Computed values

monoclinic gallium(III) oxide, carbon–beryllium complex (C_O–Be_Ga), net charge +3, Ga and O sites with Ga–O bond lengths of 1.94–2.07 Å (×6) and 1.87–2.07 Å (×4) respectively by r²SCAN (remark: such values missed their lab check, which had only other elements) => initial-state Ga 2p binding-energy shift from the perfect crystal (one atom 2.9 Å from the defect's centre, the lower in value of 2 sorts there) 1.10 eV, initial-state Ga 2p binding-energy shift from the perfect crystal (mean over 2 atoms 2.9 Å from the defect's centre, the higher in value of 2 sorts there) 1.40 eV, initial-state Ga 2p binding-energy shift from the perfect crystal (mean over 2 atoms 3.2 Å from the defect's centre) 1.43 eV, initial-state Ga 2p binding-energy shift from the perfect crystal (mean over 2 atoms 3.7 Å from the defect's centre) 1.19 eV
RuO2(101)/PbZr0.5Ti0.5O3(001)/RuO2(101) capacitor (P4mm film, O-terminated electrodes) under short-circuit conditions, 11 cation planes thick, ending in (Zr,Ti)O2, ordered alloy, rutile RuO2 strained to fit the film, abrupt single-domain model, at the interface that the polarization points toward by r2SCAN+rVV10 (remark: not checked against measurements; the electrode is strained by up to 5.5%; an electrode reconstructed; the film reconstructed here) => areal density of contacts from the film's O to the electrode's Ru 6.3 per nm², shortest length of contacts from the film's O to the electrode's Ru 2.14 Å, mean length of contacts from the film's O to the electrode's Ru 2.24 Å, areal density of contacts from the film's Ti to the electrode's Ru 8.4 per nm², shortest length of contacts from the film's Ti to the electrode's Ru 2.79 Å, mean length of contacts from the film's Ti to the electrode's Ru 3.26 Å